Calculated properties

- triclinic YInSc4Al4N10 (P-1): GGA-PBE hole mass (harmonic mean over directions) 0.419 m_e, energy of mixing from YSc2Al2N5 and InSc2Al2N5 in the C2/m structure -2.262 meV/atom
- monoclinic Sc2In2AlGa3N8 (C2/m): GGA-PBEsol hole mass (harmonic mean over directions) 0.578 m_e, energy of mixing from ScInAl2N4 and ScInGa2N4 in the Imma structure 1.956 meV/atom
- monoclinic CdMgZn2O4 (Pm): GGA-PBEsol hole mass (harmonic mean over directions) 0.529 m_e, shear modulus (Hill average) 32.93 GPa, Young's modulus (Hill average) 90.89 GPa, highest zone-centre vibration of the computed cell 556.0 cm⁻¹, energy of mixing from CdZn3O4 and CdMg3O4 in the Pm structure -1.782 meV/atom, Poisson's ratio (Hill average) 0.380
- orthorhombic Sn2SSe (Amm2), atomically thin sheet, 1 layer thick: rev-vdW-DF2 hole mass (harmonic mean over directions) 0.135 m_e
- trigonal Ga2TeSe (P3m1): r²SCAN hole mass (harmonic mean over directions) 0.210 m_e
- monoclinic Ag2MgGeTeS3 (Cc): GGA-PBEsol hole mass (harmonic mean over directions) 0.523 m_e, energy of mixing from Ag2MgGeS4 and Ag2MgGeTe4 in the Ama2 structure 14.21 meV/atom
- PbAlGaO4 (Cc): GGA-PBEsol (remark: doubtful) hole mass (harmonic mean over directions) 1.486 m_e
- 3R-MoS2 (R3m), sheet, 4 layers: r²SCAN+rVV10 hole mass (harmonic mean over directions) 0.676 m_e
- monoclinic WMoSe3Te (C2/m), atomically thin sheet, 1 layer thick: r²SCAN+D3(BJ) hole mass (harmonic mean over directions) 0.540 m_e
- rhombohedral Mg6P3Br2Cl (R32): GGA-PBEsol hole mass (harmonic mean over directions) 0.596 m_e, shear modulus (Hill average) 15.11 GPa, Young's modulus (Hill average) 41.02 GPa, highest zone-centre vibration of the computed cell 309.4 cm⁻¹, energy of mixing from Mg2PCl and Mg2PBr in the P-6m2 structure -0.044 meV/atom, Poisson's ratio (Hill average) 0.357
- triclinic SnGeSi22 (P1): RPBE hole mass (harmonic mean over directions) 0.209 m_e, energy of mixing from GeSi11 and SnSi11 in the Cm structure 0.835 meV/atom
- triclinic Sc8AlInN10 (P-1): r²SCAN hole mass (harmonic mean over directions) 0.485 m_e